With DFT-r2SCAN, we obtain for an In atom (bonded to 5 O; 2.65 Å from the defect) at interstitial H (charge -1; as a hydroxyl; nearest metals Ga at 2.4 Å, In at 2.7 Å, Ga at 2.7 Å, In at 2.9 Å and Ga at 3.2 Å) in amorphous InGaZnO₄ generated with a cooling rate of 3 K/ps (remark: not checked against measurements; a learned potential made the glass; it may ionize in a larger cell; metals trap two of the electrons, and in HSE06 such forms are almost never as stable as charge +1; without the cell's charged background, about 0.2 eV higher per unit of positive charge; with the core hole its sign may differ) an In 1s binding energy shift in the initial-state approximation, relative to the In mean in the pristine film of 0.05 eV and an In 1s BE shift (initial state only, same atom, defective minus pristine) of 0.01 eV.